free-standing (001) slab of polar orthorhombic (Pca21) Hf0.5Zr0.5O2 with 8 cation layers, polar axis: c, cation order: alternating Hf/Zr planes, substitution: 2 F for one O, substitutions per face: 2 per 26 Å² cell, face labels: by as-cut polarization; r²SCAN+rVV10 (remark: not checked against measurements; the film left that phase as it relaxed, and what it became depends on the search; rough, as the bare film leaves this phase); ΔE_rxn per O exchanged for 2 F (clean-slab reference, HF consumed, H2O formed, negative if favored) -2.840 eV
a free-standing (110) film of 4 cation layers cut from tetragonal (P42/nmc) HfO2, indexed on a 3.6 × 3.6 × 5.2 Å cell, with 2 H2O taken up on each face per 26 Å² cell; r²SCAN+rVV10 (remark: this method missed its lab check; the bare film was held to its symmetry); ΔE_ads per H2O vs. the bare slab (exothermic if negative) -2.246 eV